PBEsol on r2SCAN+rVV10 geometries predicts that an MFM capacitor at V = 0 (film: Pca21 ZrO2 (001), both electrodes: TiN (111) with Ti termination) (8 cation planes thick, rock-salt TiN strained to fit the film, abrupt single-domain model, polarization counted from cubic fluorite, with 1/2 N added for each outermost cation at its top interface, polarized away from the top interface) (remark: not checked against measurements; a band edge is near the Fermi level in r2SCAN+rVV10, so carriers may spill into the film; electrons in the film probably pin an interface's barrier; a band edge is near the Fermi level in r2SCAN+rVV10, so carriers may spill into the film in the reference capacitor; electrons in the film probably pin an interface's barrier in the reference capacitor) has a shift of the top interface's electron barrier from the stoichiometric interface's of 0.10 eV. r2SCAN-D4/SMD//B3LYP-D4 predicts that the aqueous cleavage of the Si-O bond of Si(OSi(OH)3)2F-OSi(OH)3 (a cluster model of SiO2) by OH⁻ (associative pathway, 3 additional explicit waters, etchant concentration 1 mol/L) (remark: this method missed its lab check; rough, as its top isn't a saddle) has a log10 of the Eyring rate per bond in s⁻¹ (25 °C, 1 mol/L of etchant) of 2.2. ωB97M-V/C-PCM//B3LYP-D4 predicts that the aqueous cleavage of the Ge-Si bond of Ge(OH)3-SiH3 (a cluster model of SiGe) by HF2⁻ with NH4⁺ (3 further explicit waters, etchant at 1 mol/L, its parts already together, associative path) (remark: this method missed its lab check; the change with temperature is unreliable; ωB97M-V's barriers for Ge and SiGe are far above those from measured etch rates) has a log10 of the Eyring rate per bond in s⁻¹ (80 °C, 1 mol/L of preassociated etchant) of -13.5. HSE06 gives Zn on Si's site next to interstitial F in diamond cubic Si (space group Fd-3m) (in its lowest form at each charge) (remark: the spin is unsure) a relaxation volume (charge +1, Fermi level at the valence band top) of 16.5 Å³, a relaxation volume (charge +1, Fermi level at the conduction band bottom) of 13.7 Å³, a slope of the formation energy with tensile biaxial strain in the (001) plane (charge +1, Fermi level at the valence band top) of -127 meV/%, a slope of the formation energy with tensile strain under uniaxial stress along [110] (charge +1, Fermi level at the valence band top, minimum over orientations) of -101 meV/% and a slope of the formation energy with tensile strain under uniaxial stress along [110] (charge +1, Fermi level at the valence band top, maximum over orientations) of -18 meV/%. r²SCAN predicts that aluminum-doped CdTe (F-43m) with a dopant concentration of 9.0×10²⁰ atoms/cm³ (6.25% of the cadmium replaced) (neutral dopant repeated periodically, cell clamped at the dopant-free r2SCAN+rVV10 lattice, SO coupling ignored) (remark: not checked against measurements) has a band velocity relative to the undoped band's (corrected for the array's band folding, at the Fermi surface) of 0.98, a spectral weight kept by the unfolded band (at the Fermi surface) of 91 %, a share of the band on Al (at the Fermi surface) of 6.4 % and a share of the band on the replaced atom before doping (at the Fermi surface) of 3.4 %. HSE06 gives a Si dangling bond (backed by three Si, a model of the Pb1 centre) near the interface of SiO2 layer on Si(001) (0.6 Å into the Si from interface 2, total charge 0, reaction: Si-H + H2S → Si-SH + H2) (remark: one path at one site in one model; the reactants have a lower arrangement; not checked against measurements) an energy of the initial state relative to the neutral passivated site alone and H2S in the gas of 1.22 eV. r²SCAN predicts that an O atom (bonded to 2 In and 2 Ga at 1.84 to 2.29 Å) in a-InGaO (In:Ga = 1:2) (no defects, quench #3) (remark: such values missed their lab check; a learned potential made the glass) has a quadrupole coupling C_Q of ¹⁷O of -3.54 MHz and a field-gradient asymmetry η of 0.69. r²SCAN predicts that ruthenium metal (space group Fm-3m, #225) (uniaxial deformation normal to the (110) planes, Poisson effect suppressed) (remark: not checked against measurements; run without spin, though a magnetic state lies lower at the highest stress; in r2SCAN an instability sets in before the peak) has an ideal strength in uniaxial strain (first peak of the true stress) of 53.7 GPa, an engineering tensile strain at the peak stress of 21 % and a ratio of the ideal strength to the longitudinal modulus of 0.085.